First-principles data

We ran r2SCAN on tetragonal Ni5GaS (space group No. 123) and found that its magnetization M is 0.0 Bohr magnetons per atom.
We ran r2SCAN on NaSr2Au4 (space group P-1) and found that its G-modulus is 13 GPa and its Young modulus is 36 GPa.
When cubic Ta2WOs (space group No. 225) is calculated with Eliashberg theory (on r2SCAN's linear response, with PBEsol's spin-orbit correction), the γ (r2SCAN, with SOC correction if any) is 2.75 mJ/(mol K²), the anisotropic Eliashberg T_c (r2SCAN, with any spin-orbit correction) is 0.0 K, the electron-phonon coupling strength from r²SCAN with any correction for spin-orbit interaction is 0.14, the isotropic Eliashberg T_c (r2SCAN, SOC-corrected where applicable) is 0.0 K, the electron–phonon coupling constant times mean square phonon energy is 59.3 meV² and the r2SCAN logarithmically averaged phonon energy ħω_log, with the spin-orbit coupling correction if any is 18.3 meV.
When Cu3AsSe4 (space group I-42m) is calculated with r2SCAN, the atomic volume is 21 A^3/atom.